DFT results

PBEsol predicts that La6LuScO2 [Fm-3m] has a lowest zone-center optical phonon frequency (negative if imaginary) of 48.46 cm⁻¹. PET-OMat-S (machine-learned potential) predicts that NiAl2 [Fm-3m] has a lowest zone-center optical phonon frequency (negative if imaginary) of 270.5 cm⁻¹. r2SCAN+D4 predicts that Al3BN4 [P-43m] (at 3 GPa) has a lowest zone-center optical phonon frequency (negative if imaginary) of 352.3 cm⁻¹, a mean high-frequency relative permittivity of 4.460, an orientationally averaged refractive index in the long-wavelength limit of 2.112 and an optical anisotropy Δn (ne − no) of 0.000. SevenNet-0 (machine-learned potential) gives Ca2Pd [I4/mmm] a lowest zone-center optical phonon frequency (negative if imaginary) of 90.03 cm⁻¹. GFN1-xTB (tight binding) gives rutile-type RuO2 a lowest zone-center optical phonon frequency (negative if imaginary) of 156.0 cm⁻¹. PBEsol predicts that Sn5Se3Te2 [Immm] has a lowest zone-center optical phonon frequency (negative if imaginary) of -42.19 cm⁻¹. GAM predicts that MgSc2GeO6 [P-3m1] (+1.6% biaxial strain in the (0001) plane, other dimensions held) has a lowest zone-center optical phonon frequency (negative if imaginary) of 28.47 cm⁻¹. PBEsol gives TiPtCu4 [F-43m] (+4.5% shear strain between [110] and [001]) a lowest zone-center optical phonon frequency (negative if imaginary) of 67.02 cm⁻¹. PBEsol gives Sr2F2ClBr [P4mm] a lowest zone-center optical phonon frequency (negative if imaginary) of 92.19 cm⁻¹, a lattice thermal conductivity (κxx + κyy + κzz)/3 at 300 K of 1.974 W m⁻¹ K⁻¹, a phonon thermal conductivity perpendicular to the c-axis at 300 K of 2.366 W m⁻¹ K⁻¹, a c-axis lattice thermal conductivity at 300 K of 1.191 W m⁻¹ K⁻¹, a κl,avg (300 K, no isotope scattering) of 1.982 W m⁻¹ K⁻¹ and a mean high-frequency relative permittivity of 3.152. PET-OMat-S (machine-learned potential) predicts that Hf2CSn MAX phase [P63/mmc] (+6.75% shear strain between [1-100] and [0001]) has a lowest zone-center optical phonon frequency (negative if imaginary) of 43.04 cm⁻¹. r2SCAN+D3(BJ) gives Cu2SnBr6 [R-3] (at 2 GPa) a lowest zone-center optical phonon frequency (negative if imaginary) of 42.36 cm⁻¹. HSE06 predicts that MgBeGe2P4 [I-4] (+2% biaxial strain in the (110) plane) has a lowest zone-center optical phonon frequency (negative if imaginary) of 128.5 cm⁻¹.